DFT results

With r2SCAN+rVV10, we obtain for a shorted capacitor of wurtzite Al0.67Sc0.33N (0001) between SrO-ended SrRuO3(001) electrodes (8 cation planes thick, ordered alloy with zigzag chains of the rarer cation, cubic perovskite SrRuO3 strained to fit the film, abrupt single-domain model, polarity named as it started, planes counted from the interface that the polarization points away from) (remark: not checked against measurements; the electrode is strained by up to 6.2%; the film didn't stay uniform, so its phase and any polarization are only the starting ones; an electrode reconstructed) a cation ⟨q_Bader⟩ in cation layer 1 of 2.22 e, a cation ⟨q_Bader⟩ in cation layer 2 of 2.23 e, a cation ⟨q_Bader⟩ in cation layer 3 of 2.23 e, a cation ⟨q_Bader⟩ in cation layer 4 of 2.23 e, a cation ⟨q_Bader⟩ in cation layer 5 of 2.23 e and a cation ⟨q_Bader⟩ in cation layer 6 of 2.23 e. With r2SCAN+rVV10, we obtain for a shorted metal/GaN/metal structure ((0001)-oriented wurtzite film, Ru(0001) electrodes) (8 cation planes thick, hcp Ru strained to fit the film, abrupt single-domain model, planes counted from the interface that the polarization points away from) (remark: not checked against measurements) a cation ⟨q_Bader⟩ in cation layer 1 of 1.59 e, a cation ⟨q_Bader⟩ in cation layer 2 of 1.62 e, a cation ⟨q_Bader⟩ in cation layer 3 of 1.62 e, a cation ⟨q_Bader⟩ in cation layer 4 of 1.62 e, a cation ⟨q_Bader⟩ in cation layer 5 of 1.62 e and a cation ⟨q_Bader⟩ in cation layer 6 of 1.62 e. With r2SCAN+rVV10, we obtain for a short-circuited capacitor of orthorhombic Pca2_1 Hf0.5Zr0.5O2(001) with TaN(001) electrodes (8 cation planes thick, ordered alloy, rock-salt TaN strained to fit the film, abrupt single-domain model, polarization counted from cubic fluorite, planes counted from the interface that the polarization points away from) (remark: not checked against measurements; the electrode is strained by up to 6.9%) a cation ⟨q_Bader⟩ in cation layer 1 of 2.62 e, a cation ⟨q_Bader⟩ in cation layer 2 of 2.66 e, a cation ⟨q_Bader⟩ in cation layer 3 of 2.67 e, a cation ⟨q_Bader⟩ in cation layer 4 of 2.67 e, a cation ⟨q_Bader⟩ in cation layer 5 of 2.67 e and a cation ⟨q_Bader⟩ in cation layer 6 of 2.67 e. With r2SCAN+rVV10, we obtain for a ferroelectric Pca2_1 Hf0.5Zr0.5O2(001) film sandwiched between Ti-terminated TiN(111) electrodes under short-circuit conditions (8 cation planes thick, ordered alloy, rock-salt TiN strained to fit the film, abrupt single-domain model, polarization counted from cubic fluorite, with 1/6 O removed for each outermost cation at its top interface, polarized toward the top interface, planes counted from the interface that the polarization points away from) (remark: not checked against measurements) a cation ⟨q_Bader⟩ in cation layer 1 of 2.19 e, a cation ⟨q_Bader⟩ in cation layer 2 of 2.67 e, a cation ⟨q_Bader⟩ in cation layer 3 of 2.67 e, a cation ⟨q_Bader⟩ in cation layer 4 of 2.67 e, a cation ⟨q_Bader⟩ in cation layer 5 of 2.67 e and a cation ⟨q_Bader⟩ in cation layer 6 of 2.66 e. With r2SCAN+rVV10, we obtain for a short-circuited Au(001)/KNbO3(001)/Au(001) capacitor with a tetragonal P4mm film (17 cation planes thick, ending in KO, fcc Au strained to fit the film, abrupt single-domain model, planes counted from the interface that the polarization points away from) (remark: not checked against measurements) a cation ⟨q_Bader⟩ in cation layer 1 of 0.81 e, a cation ⟨q_Bader⟩ in cation layer 2 of 2.85 e, a cation ⟨q_Bader⟩ in cation layer 3 of 0.83 e, a cation ⟨q_Bader⟩ in cation layer 4 of 2.86 e, a cation ⟨q_Bader⟩ in cation layer 5 of 0.83 e and a cation ⟨q_Bader⟩ in cation layer 6 of 2.86 e. With r2SCAN+rVV10, we obtain for a wurtzite Al0.67Sc0.33N(0001) thin-film capacitor with its top and bottom Rh(111) electrodes shorted together (8 cation planes thick, ordered alloy with zigzag chains of the rarer cation, fcc Rh strained to fit the film, abrupt single-domain model, planes counted from the interface that the polarization points away from) (remark: not checked against measurements) a cation ⟨q_Bader⟩ in cation layer 1 of 2.21 e, a cation ⟨q_Bader⟩ in cation layer 2 of 2.23 e, a cation ⟨q_Bader⟩ in cation layer 3 of 2.23 e, a cation ⟨q_Bader⟩ in cation layer 4 of 2.23 e, a cation ⟨q_Bader⟩ in cation layer 5 of 2.23 e and a cation ⟨q_Bader⟩ in cation layer 6 of 2.23 e. Calculations on a ferroelectric Pca2_1 HfO2(001) film sandwiched between B-terminated TiB2(0001) electrodes under short-circuit conditions (8 cation planes thick, AlB2-type TiB2 strained to fit the film, abrupt single-domain model, polarization counted from cubic fluorite, planes counted from the interface that the polarization points away from) with r2SCAN+rVV10 (remark: not checked against measurements) yield a cation ⟨q_Bader⟩ in cation layer 1 of 2.57 e, a cation ⟨q_Bader⟩ in cation layer 2 of 2.65 e, a cation ⟨q_Bader⟩ in cation layer 3 of 2.65 e, a cation ⟨q_Bader⟩ in cation layer 4 of 2.65 e, a cation ⟨q_Bader⟩ in cation layer 5 of 2.65 e and a cation ⟨q_Bader⟩ in cation layer 6 of 2.66 e. Calculations on a short-circuited Ir(001)/BaTiO3(001)/Ir(001) capacitor with a tetragonal P4mm film (16 cation planes thick, ending in TiO2 below and BaO above, fcc Ir strained to fit the film, abrupt single-domain model, polarized away from the top interface, planes counted from the interface that the polarization points away from) with r2SCAN+rVV10 (remark: not checked against measurements) yield a cation ⟨q_Bader⟩ in cation layer 1 of 1.47 e, a cation ⟨q_Bader⟩ in cation layer 2 of 2.26 e, a cation ⟨q_Bader⟩ in cation layer 3 of 1.56 e, a cation ⟨q_Bader⟩ in cation layer 4 of 2.29 e, a cation ⟨q_Bader⟩ in cation layer 5 of 1.56 e and a cation ⟨q_Bader⟩ in cation layer 6 of 2.29 e. With r2SCAN+rVV10, we obtain for (0001)-oriented wurtzite AlN between short-circuited hafnium-terminated HfN(111) electrodes (8 cation planes thick, rock-salt HfN strained to fit the film, abrupt single-domain model, planes counted from the interface that the polarization points away from) (remark: not checked against measurements) a cation ⟨q_Bader⟩ in cation layer 1 of 2.38 e, a cation ⟨q_Bader⟩ in cation layer 2 of 2.40 e, a cation ⟨q_Bader⟩ in cation layer 3 of 2.40 e, a cation ⟨q_Bader⟩ in cation layer 4 of 2.40 e, a cation ⟨q_Bader⟩ in cation layer 5 of 2.40 e and a cation ⟨q_Bader⟩ in cation layer 6 of 2.40 e. With r2SCAN+rVV10, we obtain for a wurtzite AlN(0001) thin-film capacitor with its top and bottom W(110) electrodes shorted together (12 cation planes thick, bcc W strained to fit the film, abrupt single-domain model, planes counted from the interface that the polarization points away from) (remark: not checked against measurements) a cation ⟨q_Bader⟩ in cation layer 1 of 2.39 e, a cation ⟨q_Bader⟩ in cation layer 2 of 2.40 e, a cation ⟨q_Bader⟩ in cation layer 3 of 2.40 e, a cation ⟨q_Bader⟩ in cation layer 4 of 2.40 e, a cation ⟨q_Bader⟩ in cation layer 5 of 2.40 e and a cation ⟨q_Bader⟩ in cation layer 6 of 2.40 e. With r2SCAN+rVV10, we obtain for a shorted capacitor of wurtzite AlN (0001) between IrAl(110) electrodes (8 cation planes thick, CsCl-type IrAl strained to fit the film, abrupt single-domain model, polarized from bottom to top, with one N moved from the film's outermost layer into the electrode at the top interface, one per 83 Å², neutral cell, planes counted from the interface that the polarization points away from) (remark: not checked against measurements; the electrode is strained by up to 5.8%) a cation ⟨q_Bader⟩ in cation layer 1 of 2.39 e, a cation ⟨q_Bader⟩ in cation layer 2 of 2.40 e, a cation ⟨q_Bader⟩ in cation layer 3 of 2.40 e, a cation ⟨q_Bader⟩ in cation layer 4 of 2.40 e, a cation ⟨q_Bader⟩ in cation layer 5 of 2.40 e and a cation ⟨q_Bader⟩ in cation layer 6 of 2.40 e. With r2SCAN+rVV10, we obtain for an MFM capacitor at V = 0 (film: Pca21 Hf0.5Zr0.5O2 (001), both electrodes: Mo (110)) (8 cation planes thick, ordered alloy, bcc Mo strained to fit the film, abrupt single-domain model, polarization counted from cubic fluorite, with Ti in place of all the outermost cations at its top interface, polarized toward the top interface, planes counted from the interface that the polarization points away from) (remark: not checked against measurements) a cation ⟨q_Bader⟩ in cation layer 1 of 2.46 e, a cation ⟨q_Bader⟩ in cation layer 2 of 2.67 e, a cation ⟨q_Bader⟩ in cation layer 3 of 2.67 e, a cation ⟨q_Bader⟩ in cation layer 4 of 2.67 e, a cation ⟨q_Bader⟩ in cation layer 5 of 2.67 e and a cation ⟨q_Bader⟩ in cation layer 6 of 2.67 e.